First-principles data

With DFT-PBEsol, we obtain for Co substituting for Cr (site 1 of 2) in HfNb2Cr2N5 (R3m) (1 in 8) a substitutional energy of 1.27 eV.
Calculations on the point defect W_Ru in modified-fluorite ruthenium dioxide (1 in 8) with DFT (LDA) (remark: doubtful: it includes the strain energy of another functional's geometry) yield a substitutional energy of -2.44 eV.
Calculations on the point defect Hg_Au in ZnAu4PdMg2 (P4/mmm) (1 in 16) with DFT (LDA) (remark: doubtful: it includes the strain energy of another functional's geometry) yield a substitutional energy of 0.41 eV.
With rev-vdW-DF2, we obtain for the point defect In_Si (9-fold site) in Rh3ScSi7 (R-3c) (1 in 28) (remark: doubtful: it includes the strain energy of another functional's geometry) a substitutional energy of 0.95 eV.